compound & space group & case & method & electron affinity χ [eV] \\
\hline
Ga2NP & P3m1, trigonal & (11-20) facet, 7.1 Å film & PBEsol+D3 & 4.37 \\